DFT results

a learned potential, quasi-harmonic to first order, on a structure that the potential relaxed and DFT didn't predicts that tetragonal CuInMn2Te4 [I-42m] has a MLIP-predicted c-axis CTE at 300 K of 2.0 10⁻⁶/K.
a learned potential, quasi-harmonic to first order, on a structure that the potential relaxed and DFT didn't gives cubic Co2OSiV3 [Fd-3m] a MLIP-predicted c-axis CTE at 300 K of 8.9 10⁻⁶/K.
a learned potential, quasi-harmonic to first order, on a structure that the potential relaxed and DFT didn't predicts that cubic phosphorus oxynitride [I-43m] has a MLIP-predicted c-axis CTE at 300 K of 2.9 10⁻⁶/K.
a learned potential, quasi-harmonic to first order, on a structure that the potential relaxed and DFT didn't gives cubic CCa2P6Tm6 [Fm-3m] a MLIP-predicted c-axis CTE at 300 K of 8.8 10⁻⁶/K.
a learned potential, quasi-harmonic to first order, on a structure that the potential relaxed and DFT didn't predicts that orthorhombic LiN3Ti2 [Immm] has a MLIP-predicted c-axis CTE at 300 K of 14.0 10⁻⁶/K.
a learned potential, quasi-harmonic to first order, on a structure that the potential relaxed and DFT didn't predicts that hexagonal B8Mg3Sc [P6/mmm] has a MLIP-predicted c-axis CTE at 300 K of 11.7 10⁻⁶/K.